Simulation summary

Q: What does detailed balance with unit sticking on optB88-vdW//rev-vdW-DF2 give for Co(iPr-amd)2 adsorbed on Co/Si-terminated CoSi(100) (iPr-amd: N,N'-diisopropylacetamidinate) (remark: the same calculation in rev-vdW-DF2 missed its lab check on binding energies; close to its periodic image, so may depend on the cell's size)?
A: The log10 of the desorption rate constant in s⁻¹ (200 °C) is -23.6, the log10 of the desorption rate constant in s⁻¹ (300 °C) is -15.5 and the log10 of the desorption rate constant in s⁻¹ (400 °C) is -9.8.

Task: estimate the HISS result for an interstitial tantalum atom (Ta_i) in diamond cubic silicon (total magnetic moment 1 μB for q = 0 and 0 μB for q = -1) (remark: such values missed their lab check).
Answer: relaxation energy (charge 0, from the geometry of charge -1) 0.09 eV, Huang Rhys factor (charge 0, from the geometry of charge -1) 3.5, effective phonon energy (charge 0, along the 0/-1 configuration coordinate) 25 meV, relaxation energy (charge -1, from the geometry of charge 0) 0.08 eV, Huang Rhys factor (charge -1, from the geometry of charge 0) 3.0 and effective phonon energy (charge -1, along the 0/-1 configuration coordinate) 26 meV

Q: What does PBEsol on r2SCAN geometries give for slip by 1/2[110] on the (001) plane in TiN (titanium nitride) [Fm-3m, no. 225] (remark: not checked against measurements)?
A: The unstable stacking fault energy (relaxed only along the normal) is 2520 mJ/m².

Task: estimate the LAK on r2SCAN geometries result for an O atom (bonded to 3 In; to 3 In and 1 Zn without the defect; 1.38 Å from the defect) at interstitial H (charge -1; as a hydroxyl; nearest metals Zn at 2.4 Å, Ga at 2.5 Å, In at 2.6 Å, In at 2.7 Å and In at 2.8 Å) in non-crystalline In–Ga–Zn oxide with [In]:[Ga]:[Zn] = 5:1:3 (remark: such values missed their lab check; a learned potential made the glass; metals trap two of the electrons, and in HSE06 such forms are almost never as stable as charge +1).
Answer: quadrupole coupling C_Q of ¹⁷O -2.19 MHz